## Pd2Ti5C4 (R-3m, #166)
r²SCAN results
density: 6.41 g/cm³
formation energy with respect to competing phases: 38 meV atom⁻¹
cohesive energy: 6.51 eV/atom
total DOS at the Fermi energy: 0.34 per eV per atom

## Ta8N13 (C2/m, #12)
r²SCAN results
density: 10.06 g/cm³
formation energy with respect to competing phases: 41 meV atom⁻¹
cohesive energy: 7.23 eV/atom
total DOS at the Fermi energy: 0.24 per eV per atom

## La12OCl34 (P-1, #2)
r²SCAN results
density: 3.72 g/cm³
formation energy with respect to competing phases: 33 meV atom⁻¹
cohesive energy: 4.81 eV/atom

## Hf4U2NaP7 (P-6m2, #187)
r²SCAN results
density: 8.43 g/cm³
cohesive energy: 5.65 eV/atom
total DOS at the Fermi energy: 0.372 per eV per atom